Simulation summary

Formula  Symmetry  Method  Calculated Eg^dir [eV]
ThSiO4 (thorium orthosilicate)  I4_1/amd, #141  vdW-DF-cx  5.067